Computed values

GaAl3O6 (P1), Si substitutional on Al (Si_Al) (site 2 of 3), site fraction 1/9 by r²SCAN => lattice constant a 2.906 Å, lattice constant b 5.733 Å, lattice constant c 6.158 Å, mean distance from the doped site to its 6 nearest neighbours 1.831 Å, change in volume per atom 0.344 %
Pb2SeTe (R-3m), I substitutional on Se (I_Se), site fraction 1/7 by GGA-PBEsol => lattice constant a 4.473 Å, lattice constant c 21.89 Å, mean distance from the doped site to its 6 nearest neighbours 3.346 Å, change in volume per atom 1.922 %